DFT results

## rhombohedral ZnYNS [R-3m]
DFT-LDA results
remark: doubtful: it includes the strain energy of another functional's geometry
E_form: -1.24 eV/atom

## cubic OsScNaH6 [F-43m]
r2SCAN meta-GGA results
E_form: -0.50 eV/atom

## SrAgSCl [P4/nmm]
r2SCAN meta-GGA results
E_form: -1.61 eV/atom

## trigonal B3N2As [P3m1]
SCAN results
remark: doubtful: it includes the strain energy of another functional's geometry
E_form: -0.23 eV/atom